First-principles data

## Ta3Ti3BSi2 [P31m, #157], 2/2 superlattice
PET-OMAD-S (machine-learned potential) results
volume: 14.7 Å³ per atom

## CoZnOTe [P3m1, #156]
SevenNet-l3i5 (machine-learned potential) results
volume: 18.3 Å³ per atom